[GGA-PBEsol] A15 Nb3Ga (remark: doubtful: the average over energy may be far from the value at the Fermi level itself, and can even change the other way): density of states within about 0.2 eV of the Fermi energy = 1.562 states/eV per atom
[r²SCAN] GaAl3N4 [Cm]: effective mass of electrons = 0.28 m_0
[r²SCAN] AgCuPdSn [Pm], (100) biaxial strain, ε∥ = +2.4%, ε⊥ = 0: density of states within about 0.2 eV of the Fermi energy = 0.361 states/eV per atom, energy relative to the unstrained structure = 14.05 meV per atom, direction-averaged in-plane stress σip (positive for tension) = 5.510 GPa
[PBE+U] Mn2Co3NiO6 [C2/m]: total magnetic moment per atom = 0.25 Bohr magnetons per atom
[SevenNet-l3i5 (machine-learned potential)] In5Al3N8 [C2/m]: V/N = 11.4 A^3/atom
[r²SCAN] SiGe3O8 [C2]: effective mass of electrons = 0.49 m_0
[GGA-PBEsol] Hf2ZrS2Se4, atomically thin sheet, uniaxial ΔL/L0 = +0.75% along the in-plane direction orthogonal to a shortest lattice vector: electron affinity χ = 5.09 eV
[LDA] RuCoAl2 [P2_1]: shortest Ru–neighbor distance in the first coordination shell = 2.434 Å, longest Ru–neighbour distance in the first coordination sphere = 2.882 Å
[MACE-MPA-0 (machine-learned potential)] Ga2CuIn [P4/mmm] (remark: doubtful: it relaxed to a cell whose proportions differ from the given one's by over 8%): elastic modulus C11 = 67.36 GPa, elastic modulus C12 = 56.83 GPa, elastic modulus C13 = 48.24 GPa, elastic modulus C33 = 49.48 GPa, elastic modulus C44 = -4.60 GPa
[SevenNet-0 (machine-learned potential)] Zn2Cd2Se3Te [P3m1]: Voigt–Reuss–Hill shear modulus = 14.19 GPa, Young's modulus (Voigt–Reuss–Hill average) = 38.52 GPa, elastic modulus C11 = 63.89 GPa, elastic modulus C12 = 37.10 GPa, elastic modulus C13 = 31.26 GPa, elastic modulus C33 = 78.22 GPa
[GGA-PBEsol] ScInGa2O6 [Cm], biaxially strained by +2% in the (001) plane: energy relative to the unstrained structure = 6.813 meV per atom, direction-averaged in-plane stress σip (positive for tension) = 4.840 GPa
[GGA-PBE] Ge5SiN8 [Pm]: shortest Ge–neighbor distance in the first coordination shell = 1.836 Å, longest Ge–neighbour distance in the first coordination sphere = 1.888 Å
[GGA-PBEsol] TiNbN2 [C2/m], biaxially strained by -3% in the (001) plane: length of lattice vector a = 12.84 Å, b = 2.933 Å, length of lattice vector c = 6.230 Å, crystallographic density Dx = 7.318 g/cm³, average nearest-neighbour interatomic distance = 2.076 Å, shortest Ti–neighbor distance in the first coordination shell = 2.038 Å
[GGA-PBE] Hf2Pb3C3Sn2 [R3m]: theoretical energy gap = 0.00 eV
[r2SCAN+rVV10] SrPbMn4O6 [Cmmm]: total magnetic moment per atom = 1.34 Bohr magnetons per atom
[PET-OMat-S (machine-learned potential)] HInO2 [Pmn2_1], uniaxial [001] strain of -3%: energy relative to the unstrained structure = 4.602 meV per atom, σ_uniaxial (tensile > 0) = -4.590 GPa
[PET-MAD-S 1.6 (machine-learned potential)] Ag5FBr4 [I4/mmm], at 6 GPa: V/N = 21.3 A^3/atom
[r²SCAN] Na2LiAlH6 [Fm-3m], uniaxial [110] strain of +2%: effective mass of electrons = 0.53 m_0
[GGA-PBEsol] SrTiNi2Bi2 [R3m], -0.8% biaxial strain in the (0001) plane: out-of-plane strain ε⊥ for the (0001) orientation = 0.938 %
[PET-OMAD-S (machine-learned potential)] In2Al2P3Sb [Cmm2]: Voigt–Reuss–Hill shear modulus = 30.32 GPa, Young's modulus (Voigt–Reuss–Hill average) = 78.67 GPa, Poisson's ratio (Voigt–Reuss–Hill average) = 0.297, Vickers hardness (empirical model) = 4.578 GPa, aggregate compressional wave velocity VP = 5.016 km/s, transverse acoustic velocity vT in polycrystalline form = 2.694 km/s
[GGA-PBEsol] Si3GeSn2 [Imm2]: length of lattice vector a = 4.120 Å, b = 4.134 Å, length of lattice vector c = 17.53 Å, crystallographic density Dx = 4.386 g/cm³, average nearest-neighbour interatomic distance = 2.497 Å, shortest Ge–neighbor distance in the first coordination shell = 2.447 Å
[GFN1-xTB (tight binding)] SnSi2Ge3 [Cm], ordered, space group Imm2: V/N = 24.4 A^3/atom
[revPBE] RuIrSi4 [R-3m] (remark: doubtful: it relaxed to a cell whose proportions differ from the given one's by over 8%): V/N = 15.6 A^3/atom
[WC] Hf2Si3C5 [P3m1], biaxially strained by +2% in the (11-20) plane: theoretical min. direct gap = 1.152 eV